Calculations on Ni2Ge (100) (Pnma) on ThTe (110) (Pm-3m) with r2SCAN+rVV10 yield a W_sep of 2.62 J/m^2, a d_min (film–substrate) of 2.41 angstrom and an interfacial contact potential of 2.11 eV.
With r2SCAN+rVV10, we obtain for YSe (100) (Fm-3m) on AgBr (100) (Fm-3m) (remark: this method failed a lab check: work of separation) a W_sep of 0.97 J/m^2.
Calculations on Bi (0001)/rock salt-structured TiN (001) with r2SCAN+rVV10 yield a W_sep of 0.70 J/m^2, a work of adhesion (capped at twice the metal surface energy) of 0.62 J/m^2, a contact angle of 0 deg and a separation between the metal and substrate slabs of 2.95 angstrom.
Calculations on Cu2CdSiS4 (010) (Pmn21) on As2Te3 (001) (C2/m) with r2SCAN+rVV10 yield a W_sep of 0.30 J/m^2, a d_min (film–substrate) of 2.42 angstrom and an interface dipole of 0.09 eV.
With r2SCAN+rVV10, we obtain for AgGaSe2 (110) (I-42d) on AgAlSe2 (110) (I-42d), fit 3 a W_sep of 0.51 J/m^2, a closest approach of atoms across the junction of 2.40 angstrom and an interface dipole of -0.07 eV.
Calculations on PtCoO2 (01-12) (R-3m) on Te (10-10) (P3121) with r2SCAN+rVV10 (remark: this method failed a lab check: work of separation) yield a W_sep of 0.92 J/m^2.
Calculations on Imma BaPbO3(110) on I41/amd CaCrO4(110) with r2SCAN+rVV10 yield a W_sep of 0.83 J/m^2, a d_min (film–substrate) of 2.20 angstrom and an interface dipole of -1.08 eV.
Calculations on bilayer CdAlCl4 with r2SCAN+rVV10 yield a work of separation W_sep of 0.168 J/m^2, a shear-mode force constant per unit area of 7.6 GPa/nm and an interlayer gap d_gap (nucleus to nucleus) of 3.055 angstrom.
With r2SCAN+rVV10, we obtain for CsO (010) (Immm) on Sb2Te3 (0001) (R-3m) a W_sep of 0.39 J/m^2, a d_min (film–substrate) of 3.53 angstrom and an interface dipole of -1.71 eV.
Calculations on CsF (100) (Fm-3m) on CaF2 (110) (Fm-3m) with r2SCAN+rVV10 yield a W_sep of 0.50 J/m^2, a d_min (film–substrate) of 2.27 angstrom and an interface dipole of -1.24 eV.
Calculations on Ti3Al (0001) (P63/mmc) on Zr2N2S (0001) (P63/mmc) with r2SCAN+rVV10 (remark: this method failed a lab check: work of separation) yield a W_sep of 3.43 J/m^2.
Calculations on SrP (10-10) (P-62m) on ZrO2 (111) (P21/c) with r2SCAN+rVV10 yield a W_sep of 1.12 J/m^2, a d_min (film–substrate) of 2.32 angstrom and an interface dipole of -1.51 eV.